Computed values

r2SCAN+rVV10 predicts that FeSbO₄ (space group F222, orthorhombic) (+0.8% isotropic strain within the (100) plane) has a largest atomic spin magnetic moment of 3.843 μ_B.

GGA-PBE predicts that Y4OsCo6Sn6 (space group Im-3m) has a magnetic moment of 0.00 Bohr magnetons per atom.

r2SCAN+rVV10 predicts that SnSrO₂ (space group P4mm, tetragonal) (remark: doubtful: it includes the strain energy of another functional's geometry) has a formation energy per atom of -2.17 eV atom⁻¹.

GGA-PBE gives δ-WN (space group P-6m2) a DOS within ~0.2 eV of EF of 0.528 states/eV per atom and a mean carrier speed at the Fermi energy of 6.923 10⁵ m/s.